First-principles data

r2SCAN+rVV10 predicts that Hg2ZnBr6 in #15 has a Hg 5d PDOS per atom integrated over occupied states of 10, a normalized first moment of the occupied Hg 5d projected density of states about the VBM of -5.63 eV, a Zn 3d PDOS per atom integrated over occupied states of 10, a normalized first moment of the occupied Zn 3d projected density of states about the VBM of -5.72 eV, a Br 4p PDOS per atom integrated over occupied states of 5.5 and a normalized first moment of the occupied Br 4p projected density of states about the VBM of -1.62 eV. r2SCAN+rVV10 gives 3R-tantalum carbosulfide an imaginary dielectric function ε2 (interband only) at 3 eV of 10 and an imaginary dielectric function ε2 (interband only) at 5 eV of 13. HSE06 predicts that Rb3(O2)F2 in #71 has a calculated VBM–CBM gap of 2.76 eV. r2SCAN+rVV10 predicts that CsNaGa2I8 in #148 has a Na quadrupolar coupling constant CQ (absolute value) of 0.172 MHz, a position of the highest-frequency peak in the sodium NQR spectrum of 0.086 MHz, a Vzz(Ga) of -0.84 ×10²¹ V/m², an EFG asymmetry (Ga) of 0.00, a Ga quadrupolar coupling constant CQ (absolute value) of 3.49 MHz and a position of the highest-frequency peak in the gallium NQR spectrum of 1.75 MHz.